1. bare Mo(110) slab, C atom (in C6H14N; bonded to 3 H and C; one of 4 alike) of the adsorbed product of the step SiH3(NiPr2) → SiH3* + NiPr2*, coverage 0.89 per nm²: PBEsol ΔSCF on r2SCAN+rVV10 geometries (remark: its lab check passed, but had no case like this; the product may have lower forms) C 1s core-level binding energy (CLBE, Fermi-level reference, aligned to one measured peak) 284.93 eV
2. AlMe3 adsorbed on hydroxylated rutile SnO2(110), with 4.7 terminal OH and 4.7 bridging OH per nm², coverage 0.78 per nm², reacted: split into AlCH3 (on O) and C2H6 (unbound), 2 Al-C bonds opened and 1 C-C bond formed: RPBE-D3//r2SCAN+rVV10 (remark: not checked against measurements; electrons probably enter the slab's conduction band, so it's sensitive to the cell and method; depends on the slab's thickness; counts from the monomer, though the vapour can be largely dimers; other products may be lower) reactive chemisorption energy, gas-phase reference (negative = exothermic) -2.40 eV